Simulation summary

DFT-r2SCAN predicts that a copper dopant on an arsenic site (Cu_As) in trisilver arsenate [P-43n] (site fraction 1/4) has a spin polarisation near the Fermi level of -49.09 %.
DFT-PBEsol predicts that a manganese dopant on a vanadium site (Mn_V) in Cs2KVCl6 [Fm-3m] (site fraction 1/4) has a spin polarisation near the Fermi level of 100 %, a net spin magnetic moment per cell of 10 μ_B and a maximum atom-resolved spin moment of 3.996 μ_B.
DFT-PBEsol gives the (001) surface of CmAs [Fm-3m] (5.8 Å film) (remark: doubtful) a spin polarisation near the Fermi level of 32.36 %.
HISS gives a chromium dopant on a molybdenum site (Cr_Mo) (15-fold site) in Mo4Ni3 [Cmmm] (site fraction 1/16) a spin polarisation near the Fermi level of 29.48 %, a net spin magnetic moment per cell of 13.02 μ_B and a maximum atom-resolved spin moment of 3.536 μ_B.
DFT-HSE06 predicts that the FePt2Ni (100) surface [I-4m2] (3.7 Å thick film) (remark: doubtful) has a spin polarisation near the Fermi level of -23.53 %.
DFT-HSE06 predicts that a neutral niobium vacancy defect (Vac_Nb) in HfNb2TiO8 [C2] (calculated in a cell of 36 atoms) (remark: doubtful) has a spin polarisation near the Fermi level of 28.16 % and a net spin magnetic moment per cell of 0.984 μ_B.
DFT-HSE06 gives a copper dopant on a zinc site (Cu_Zn) in CoPtZn2 [Fm-3m] (site fraction 1/16) (remark: doubtful) a spin polarisation near the Fermi level of -12.70 %, a net spin magnetic moment per cell of 13.62 μ_B and a maximum atom-resolved spin moment of 1.865 μ_B.
DFT-r2SCAN gives the (10-10) surface of Er [P63/mmc] (6.1 Å film) a spin polarisation near the Fermi level of -71.55 % and a maximum atom-resolved spin moment of 3.039 μ_B.
DFT-r2SCAN gives the neutral sodium self-interstitial (Na_i) in Cs2NaVI6 [P-3m1] (calculated in a cell of 30 atoms) a spin polarisation near the Fermi level of 99.61 %, a net spin magnetic moment per cell of 7 μ_B and a maximum atom-resolved spin moment of 2.406 μ_B.
DFT-HSE06 predicts that the Co3PdNi2 (11-20) surface [P-6m2] (5.1 Å thick film) (remark: doubtful) has a spin polarisation near the Fermi level of 21.44 %.
AM05 gives the Co3Cu (11-20) surface [R-3m] (4.9 Å thick film) (remark: doubtful) a spin polarisation near the Fermi level of -63.12 %.
DFT-PBEsol gives a neutral iodine vacancy defect (Vac_I) in PrBi2O4I [P4/mmm] (calculated in a cell of 32 atoms) a spin polarisation near the Fermi level of 90.05 %, a net spin magnetic moment per cell of 7.64 μ_B and a maximum atom-resolved spin moment of 1.819 μ_B.
rVV10 predicts that an iron dopant on a tin site (Fe_Sn) in NbSnS2Se2 [P-3m1] (site fraction 1/4) (remark: doubtful) has a spin polarisation near the Fermi level of -24.04 % and a net spin magnetic moment per cell of 1.198 μ_B.
DFT-r2SCAN predicts that Mg2MnAu9 [P4/mmm] has a spin polarisation near the Fermi level of -11.74 % and a maximum atom-resolved spin moment of 4.479 μ_B.
DFT-r2SCAN gives a neutral N vacancy in Ca2CoPtN [P4/mmm] (30-atom cell) (remark: doubtful) a spin polarisation near the Fermi level of -22.63 %, a net spin magnetic moment per cell of 3.204 μ_B and a maximum atom-resolved spin moment of 1.581 μ_B.
DFT-PBEsol gives Cl substituting for N (site 5 of 8) in Cr2TiNbN4 [P1] (1 in 16) a spin polarisation near the Fermi level of -4.42 % and a maximum atom-resolved spin moment of 2.103 μ_B.
optPBE-vdW predicts that Heusler NbCo2Al [Fm-3m] (remark: doubtful: the average over energy may be far from the value at the Fermi level itself, and can even change the other way) has a spin polarisation near the Fermi level of 21.31 %.
DFT-r2SCAN gives a calcium dopant on a sodium site (Ca_Na) in NaCrF6 [Fm-3m] (site fraction 1/4) a spin polarisation near the Fermi level of 100 %, a net spin magnetic moment per cell of 5 μ_B and a maximum atom-resolved spin moment of 1.232 μ_B.
DFT (LDA) gives the FeRhPdZn (110) surface [F-43m] (8.4 Å thick film) (remark: doubtful) a spin polarisation near the Fermi level of -62.47 %.
DFT-r2SCAN predicts that the (110) surface of TiAu3Zn2 [P4/mmm] (10.8 Å film) (remark: doubtful) has a spin polarisation near the Fermi level of 20.70 %.
DFT-PBEsol gives Co substituting for Mn (site 1 of 4) in Mn [I-43m] (1 in 29) a spin polarisation near the Fermi level of 3.47 %.
DFT-r2SCAN predicts that an iridium dopant on a cobalt site (Ir_Co) (site 2 of 3) in Co5Cu2Al7 [P4/mmm] (Ir doping level: 20%) has a spin polarisation near the Fermi level of 11.11 %, a net spin magnetic moment per cell of 2.148 μ_B and a maximum atom-resolved spin moment of 0.762 μ_B.
DFT-PBEsol predicts that Li substituting for Au (next to 2 Au and 10 Ni) in Ni13Au3 [Amm2] (1 in 6) (remark: doubtful: the average over energy may be far from the value at the Fermi level itself, and can even change the other way) has a spin polarisation near the Fermi level of -61.53 %.
DFT-PBEsol predicts that a cobalt dopant on a palladium site (Co_Pd) in SrPdAs [P6_3/mmc] (site fraction 1/8) has a spin polarisation near the Fermi level of -15.76 %, a net spin magnetic moment per cell of 2.461 μ_B and a maximum atom-resolved spin moment of 1.477 μ_B.
DFT-PBEsol gives the MnFe2CoNi2 (110) surface [P4/mmm] (6.9 Å thick film) a spin polarisation near the Fermi level of -43.25 %.
HSE12s gives a (100) surface slab of MnAu3 (thickness ≈ 8 Å, Ag substituted for the outermost Au) (remark: doubtful) a spin polarisation near the Fermi level of -16.33 %.
DFT-PBEsol predicts that an iron dopant on a vanadium site (Fe_V) in HfTi3VN5 [R3m] (site fraction 1/4) has a spin polarisation near the Fermi level of 0.48 %.
DFT-HSE06 predicts that Mn substituting for Ti (site 1 of 2) in SrTi4O8 [R-3m] (1 in 8) has a spin polarisation near the Fermi level of 36.01 % and a maximum atom-resolved spin moment of 4.364 μ_B.
DFT-HSE06 gives a (10-11) film of CoNi2Al2 (about 9 Å thick (on the ordered crystal's own axes)) (remark: doubtful) a spin polarisation near the Fermi level of 7.97 %.
r2SCAN+rVV10 predicts that a neutral H interstitial in CsFeF3 [Pm-3m] (35-atom cell) has a spin polarisation near the Fermi level of -100 %, a net spin magnetic moment per cell of 29 μ_B and a maximum atom-resolved spin moment of 3.589 μ_B.
DFT-PBEsol gives the Ti5Mn4Co (110) surface [P4/mmm] (4.2 Å thick film) (remark: doubtful) a spin polarisation near the Fermi level of -33.18 %.
DFT-r2SCAN gives VPt14Ni [P4/mmm] a spin polarisation near the Fermi level of -0.98 % and a maximum atom-resolved spin moment of 1.126 μ_B.